Formula, Symmetry, Case, Functional, "d(H–Si) at the defect (64-atom host supercell, 1 k-point) [Å]"
diamond cubic Si, Fd-3m, "(H_i–Au_Si) defect complex, q = +1, point group C1", PBEsol at r2SCAN's lattice, 1.718